{"compound": "O vacancy with added H near the interface of monoclinic HfO2(001) on amorphous SiO2", "system": "0.6 Å into the amorphous SiO2 from interface 1", "method": "HISS", "remark": "one site in one model; a metastable level in HSE06; the passivant doesn't stay bonded at the defect; a nearby site is lower; a lower state of another sort isn't counted; includes a wider rearrangement of the stack; the same calculation in HSE06 missed its lab check", "thermodynamic transition level ε(+3/+2) referenced to the valence band maximum of monoclinic HfO2 [eV]": 4.82}